Calculated properties

Q: What does RPBE//rev-vdW-DF2 give for *Hf(NH)F₄ + *H → *Hf(NH)F₃ + *HF on the mixed Hf/N-terminated HfN(100) surface (remark: freeing the products takes more than this barrier; only an estimate, as no saddle converged; a reactant or product has no intact minimum)?
A: The barrier height from the separately adsorbed reactants is 2.94 eV.

Task: estimate the rev-vdW-DF2 result for the Langmuir–Hinshelwood step acac(a) + H$_{2}$O(a) → Hacac(a) + OH(a) over Cu(111) (Hacac: acetylacetone (enol), acac: acetylacetonate) (remark: this method missed its lab check; a lower minimum lies just before the saddle).
Answer: barrier height from the separately adsorbed reactants 0.06 eV

Task: estimate the r²SCAN+rVV10//rev-vdW-DF2 result for the reaction Co(Me-amd)2* + O* → Co(Me-amd)* + CH3NC(CH3)(O)NCH3* on Co(0001) (Me-amd: N,N'-dimethylacetamidinate) (remark: the same calculation in rev-vdW-DF2 missed its lab check; its magnetic state may differ from rev-vdW-DF2's; the saddle has no imaginary mode on a rigid slab; the barrier may be too low, as DFT didn't follow the whole path; DFT didn't follow the whole path).
Answer: barrier height from the separately adsorbed reactants 1.28 eV

Q: What does optB88-vdW//rev-vdW-DF2 give for the reaction Rh(MeCp)(chd)* + O* → Rh(MeCp)* + cyclo[CH(O)CH2CH2CHCHCH]* on Rh(111) precovered with 7.6 O per nm² (1.57 nm² cell, chd: 1,3-cyclohexadiene) (remark: the same calculation in rev-vdW-DF2 missed its lab check on clean surfaces' barriers; includes a transfer of charge that depends on the cell, and is probably overstated; the layer has a lower arrangement that the search missed; the layer rearranges into a higher form than its reference, and a lower one may exist; the search may have missed a lower arrangement of the layer; the path may rise further; only an estimate, as no saddle converged)?
A: The barrier height from the separately adsorbed reactants is 1.31 eV.

Task: estimate the RPBE//rev-vdW-DF2 result for Ir(hfac)(ads) + O(ads) → Ir(CF$_{3}$C(O)CC(CF$_{3}$)O)(ads) + OH(ads) on Ir(100) (hfac: hexafluoroacetylacetonate).
Answer: barrier height from the separately adsorbed reactants 0.87 eV

Q: What does optB88-vdW//rev-vdW-DF2 give for the reaction HCl* + O* → OH* + Cl* on Al-terminated Ni2Al3(10-11) (remark: the same calculation in rev-vdW-DF2 missed its lab check; the top lies below the separated reactants or products)?
A: The barrier height from the separately adsorbed reactants is -0.03 eV.

Q: What does rev-vdW-DF2 give for the step ZrBr₄* + AlCl₂* → AlBrCl₂* + ZrBr₃* on ZrAl₃(110) (D0_23 structure, Al-terminated) (remark: this method missed its lab check)?
A: The barrier height from the separately adsorbed reactants is 0.68 eV.

Task: estimate the RPBE//rev-vdW-DF2 result for Al(C$_{2}$H$_{5}$)_ads + H_ads → Al_ads + C$_{2}$H$_{6}$_ads on aluminum-terminated NiAl(100).
Answer: barrier height from the separately adsorbed reactants 1.88 eV

Task: estimate the optB88-vdW//rev-vdW-DF2 result for the reaction Al(CH3CH(CH2)CH3)2* + RuF5* → Al(CH3CH(CH2)CH3)2F* + RuF4* on Al/Ru-terminated RuAl(110) (remark: the same calculation in rev-vdW-DF2 missed its lab check; a lower minimum lies just before the saddle).
Answer: barrier height from the separately adsorbed reactants 0.17 eV

Task: estimate the rev-vdW-DF2 result for the reaction Mo(CH2CHCH2)Cp(CO)2* + O* → MoCp(CO)2* + CH2CH(CH2)O* on Mo(110) precovered with 9.1 O per nm² (1.75 nm² of surface per periodic cell) (remark: this method missed its lab check on clean surfaces' barriers; the barrier may be too high, as the path starts above the reactants' lowest state; the layer rearranges into a higher form than its reference, and a lower one may exist; the barrier may be too low, as DFT didn't follow the whole path; DFT didn't follow the whole path).
Answer: barrier height from the separately adsorbed reactants 1.98 eV

Q: What does RPBE//rev-vdW-DF2 give for the reaction cyclo[C(O)CH2CH2CHCHCH2CH2CH]* + O* → cyclo[C(O)CH2CH2CCHCH2CH2CH]* + OH* on Pt(111)?
A: The barrier height from the separately adsorbed reactants is 1.18 eV.

Task: estimate the rev-vdW-DF2 result for the reaction Ti(CH3)2Cp2* + H* → Ti(CH3)Cp2* + CH4* on Si-terminated TiSi(210) (axes b < c < a) (remark: this method missed its lab check).
Answer: barrier height from the separately adsorbed reactants 0.98 eV

Task: estimate the optB88-vdW//rev-vdW-DF2 result for the reaction between surface-bound Ta(CH$_{3}$)$_{3}$(NH)Cl$_{2}$ and one hydrogen adatom to give Ta(CH$_{3}$)$_{2}$(NH)Cl$_{2}$ and CH$_{4}$, both adsorbed, on the N-terminated (10-11) face of epsilon-phase TaN (remark: the same calculation in rev-vdW-DF2 missed its lab check; the path may rise further; a lower path, on which other bonds change too, may exist; only an estimate, as no saddle converged).
Answer: barrier height from the separately adsorbed reactants 1.73 eV

Task: estimate the rev-vdW-DF2 result for the surface reaction of adsorbed MoBr$_{4}$ with adsorbed H, giving adsorbed MoBr$_{3}$ and HBr, on Si-terminated tetragonal MoSi$_{2}$(112) carrying 7.3 pre-adsorbed H per nm² (1.24 nm² of surface per periodic cell) (remark: this method missed its lab check on clean surfaces' barriers; the surface itself rearranges; the layer rearranges into a higher form than its reference, and a lower one may exist; only an estimate, as no saddle converged).
Answer: barrier height from the separately adsorbed reactants 1.90 eV

Q: What does optB88-vdW//rev-vdW-DF2 give for NbF$_{5}$* + Si* → NbF$_{4}$* + SiF* on Si-terminated NbSi$_{2}$(10-12) with a Si precoverage of 13.7 per nm² (1.53 nm² of surface per periodic cell) (remark: the same calculation in rev-vdW-DF2 missed its lab check on clean surfaces' barriers; a ligand has nearly left the adsorbed molecule; the surface itself rearranges; the layer has a lower arrangement that the search missed)?
A: The barrier height from the separately adsorbed reactants is 0.55 eV.

Q: What does rev-vdW-DF2 give for the reaction CuH* + H* → Cu* + H2* on Al/Cu-terminated η2-CuAl(001) (axes b < c < a) (remark: this method missed its lab check; the saddle is only one stage's, and another may be higher; a lower minimum lies just before the saddle; DFT didn't follow the whole path; the top lies below the separated reactants or products)?
A: The barrier height from the separately adsorbed reactants is 0.88 eV.

Task: estimate the r²SCAN+rVV10//rev-vdW-DF2 result for the reaction WO2Cl2* + Si* → WO2Cl* + SiCl* on Si-terminated tetragonal WSi2(112) precovered with 12.9 O per nm² (1.24 nm² of surface per periodic cell) (remark: the same calculation in rev-vdW-DF2 missed its lab check on clean surfaces' barriers; the surface itself rearranges; an adsorbed state may be short-lived; it may split as it lands; the layer rearranges into a higher form than its reference, and a lower one may exist; the barrier may be far too high, as the path may not begin at the reactant's lowest pose; may include a further rebuilding of the surface; only an estimate, as no saddle converged).
Answer: barrier height from the separately adsorbed reactants 3.07 eV

Q: What does rev-vdW-DF2 give for the reaction IrCl3* + H* → IrCl2* + HCl* on Si-terminated IrSi(011) (axes b < a < c) precovered with 12.7 H per nm² (1.57 nm² of surface per periodic cell) (remark: this method missed its lab check on clean surfaces' barriers; it may split as it lands; the layer rearranges into a higher form than its reference, and a lower one may exist; a lower path may have been missed)?
A: The barrier height from the separately adsorbed reactants is 1.08 eV.

Task: estimate the RPBE//rev-vdW-DF2 result for the W(C$_{2}$H$_{5}$)Cl$_{5}$ + H → WCl$_{5}$ + C$_{2}$H$_{6}$ reaction with all species adsorbed on W(110) (remark: only an estimate, as no saddle converged).
Answer: barrier height from the separately adsorbed reactants 0.54 eV

Task: estimate the optB88-vdW//rev-vdW-DF2 result for the AlH(CH$_{3}$)$_{2}$* + CuI* → AlH(CH$_{3}$)$_{2}$I* + Cu* step on the (101) facet of θ-phase CuAl$_{2}$ with Al/Cu termination (remark: the same calculation in rev-vdW-DF2 missed its lab check).
Answer: barrier height from the separately adsorbed reactants 0.52 eV

Task: estimate the rev-vdW-DF2 result for the reaction Ru(EtCp)2* + O* → Ru(cyclo[C(CH2CH3)CCHCHCH])(EtCp)* + OH* on Ru(10-15) precovered with 5.9 O per nm² (1.69 nm² cell) (remark: this method missed its lab check on clean surfaces' barriers; the layer rearranges into a higher form than its reference, and a lower one may exist; an adsorbate's ring lies on the surface, and has nearly left its metal; an adsorbed state may be short-lived; the search may have missed a lower arrangement of the layer).
Answer: barrier height from the separately adsorbed reactants 1.48 eV

Task: estimate the r²SCAN+rVV10//rev-vdW-DF2 result for the reaction Ti(CH3)2Cp2* + H* → Ti(CH3)Cp2* + CH4* on Si-terminated C49-TiSi2(021) (axes a < c < b) (remark: the same calculation in rev-vdW-DF2 missed its lab check; the saddle is only one stage's, and another may be higher; the barrier may be far too high, as the path may not begin at the reactant's lowest pose; DFT didn't follow the whole path).
Answer: barrier height from the separately adsorbed reactants 1.56 eV

Q: What does rev-vdW-DF2 give for the reaction ZrBr$_{4}$* + SiH$_{3}$* → ZrBr$_{3}$* + SiH$_{3}$Br* on ZrSi$_{2}$(021) with Si termination (axis convention c < a < b) (remark: this method missed its lab check; the saddle is only one stage's, and another may be higher; a lower path, on which other bonds change too, may exist; the barrier may be too low, as DFT didn't follow the whole path; DFT didn't follow the whole path)?
A: The barrier height from the separately adsorbed reactants is 1.60 eV.

Q: What does rev-vdW-DF2 give for the reaction IrF6* + Al* → IrF5* + AlF* on Al/Ir-terminated IrAl(110) precovered with 3.9 Al per nm² (1.02 nm² of surface per periodic cell) (remark: this method missed its lab check on clean surfaces' barriers; an adsorbed state may be short-lived; it may split as it lands; the saddle is mainly another motion than the bond's breaking; further bonds break past the saddle)?
A: The barrier height from the separately adsorbed reactants is 0.35 eV.